Calculated properties

crystal & symmetry & case & theory & separation of the neighboring iridium atoms pulled apart most under tensile loading to 0% strain [Å] & separation of the neighboring iridium atoms pulled apart most under tensile loading to 1% strain [Å] & separation of the neighboring iridium atoms pulled apart most under tensile loading to 2.5% strain [Å] & separation of the neighboring iridium atoms pulled apart most under tensile loading to 5% strain [Å] & separation of the neighboring iridium atoms pulled apart most under tensile loading to 7.5% strain [Å] \\
\hline
iridium & Fm-3m, no. 225 & under uniaxial tension along [210], all other stress components relaxed & r2SCAN & 2.718 & 2.740 & 2.775 & 2.835 & 2.899 \\